Ga5C3N (P63mc) / HISS / computed direct gap E_g,dir 1.872 eV
rhombohedral O6PbSc2Sn (R-3) / GW (G₀W₀@PBEsol) / computed direct gap E_g,dir 4.699 eV
hexagonal GeSiTi6 (P-6m2) / OFR2 (remark: doubtful: it includes the strain energy of another functional's geometry) / ΔH_f -0.4 eV per atom
tetragonal As3Be4Na (P4/mmm) / mBJ / conduction-band effective mass 0.45 m_e
rhombohedral CdIn2O6Zn2 (R3m), +3% biaxial strain in (11-20), no Poisson relaxation / HSE06 (remark: doubtful: two programs disagree under PBEsol) / energy relative to the unstrained structure 21.82 meV/atom
orthorhombic Co2Fe3Pt (Cmmm) / EAM (force field) / lowest ω_opt(Γ) (< 0 if imaginary) 122.8 cm⁻¹
cubic Ba2GaNbO6 (Fm-3m), (111)-plane biaxial strain: +3% / r2SCAN+D3(BJ)-ATM / volume per atom 14 Å³ per atom
tetragonal Ag3In (I4/mmm) / PBEsol / ΔH_f -0.1 eV per atom
Ba4NiZn (P4/mmm) / HSE06 / ΔH_f 0.0 eV per atom
orthorhombic BeCd2Se5Zn2 (Imm2) / r2SCAN / ρ 5.300 g/cm³ / ⟨d_NN⟩ 2.447 Å / unit-cell edge length a 4.022 Å / lattice constant b 4.022 Å / c lattice constant 29.42 Å / avg. NN distance at the Se site (4 neighbors) 2.497 Å
orthorhombic As4Co2La2NiPt (C222) / PBEsol / Voigt-Reuss-Hill Poisson ratio ν_VRH 0.335 / aggregate compressional wave velocity V_P 4.167 km s⁻¹ / v_t (polycrystal) 2.075 km s⁻¹ / elastic Debye temperature θ_D 267.1 K
tetragonal C3Ta2V (P4/nmm) / BEEF-vdW / ΔH_f -0.5 eV per atom
monoclinic CsH4N2Rb (Pm) / PBEsol / volume per atom 16 Å³ per atom
tetragonal CoMn4PdV6 (I4/mmm) / BLYP (remark: doubtful) / electronic density of states near the Fermi level (within about 0.4 eV) 1.213 states/eV per atom / spin polarisation in the vicinity of the Fermi level 9.01 % / largest atomic spin magnetic moment 1.219 μ_B
rhombohedral Al5As6In2P (R3m) / HSE06 / computed bandgap energy 1.7 eV
trigonal PbSeTe2Zn2 (P3m1) / HSE06 (remark: doubtful: it includes the strain energy of another functional's geometry) / ΔH_f -0.4 eV per atom